Simulation summary

Within HSE06 + spin-orbit coupling, the GaAs₀.₆₂₅Sb₀.₃₇₅/In₀.₅Al₀.₅As₀.₈₇₅Sb₀.₁₂₅ heterojunction, (001) orientation, at the in-plane lattice constant of In₀.₃₇₅Al₀.₆₂₅As is found to have an electron barrier from the first layer into the second of 0.0820 eV, a hole barrier from the first layer into the second of 0.376 eV, a computed first layer's gap of 0.766 eV and a computed second layer's gap of 1.22 eV.
Within HSE06 + spin-orbit coupling, Si0.84375Ge0.15625/Si on Si(001) is found to have an electron barrier from the first layer into the second of -0.0420 eV, a hole barrier from the first layer into the second of 0.164 eV, a computed first layer's gap of 1.00 eV and a computed second layer's gap of 1.12 eV.
the InAs/In₀.₂₅Al₀.₇₅As₀.₅₆₂₅Sb₀.₄₃₇₅ heterojunction, (001) orientation, at the in-plane lattice constant of InP was studied in HSE06 + spin-orbit coupling, where its electron barrier from the first layer into the second equals 1.15 eV, its hole barrier from the first layer into the second equals 0.0216 eV, its computed first layer's gap equals 0.319 eV and its computed second layer's gap equals 1.49 eV.
Within HSE06 + spin-orbit coupling, the In₀.₈₁₂₅Ga₀.₁₈₇₅As/AlAs₀.₆₈₇₅Sb₀.₃₁₂₅ heterojunction, (001) orientation, at the in-plane lattice constant of In₀.₃₇₅Ga₀.₆₂₅As is found to have an electron barrier from the first layer into the second of 0.897 eV, a hole barrier from the first layer into the second of 0.263 eV, a computed first layer's gap of 0.438 eV and a computed second layer's gap of 1.60 eV.